Simulation summary

1. bare RuAl(110), surface Al atom (bonded to 6 Ru and 2 Al, and to N and Si of the adsorbate; 0.2 Å above the adsorbate-free surface's top heavy atom) beside reacted SiH3(NMe2) (split into C2H7NSi (on Al and Ru) and 2 × H (on Ru)), coverage 1.00 per nm²: r2SCAN+rVV10 (remark: other products may be lower) shortest Al–Ru bond length 2.58 Å, longest Al–Ru bond length 2.70 Å, min. Al-Al bond distance 2.99 Å, longest Al–Al bond length 3.00 Å, surface–adsorbate Al–N bond length 2.12 Å, surface–adsorbate Al–Si bond length 2.60 Å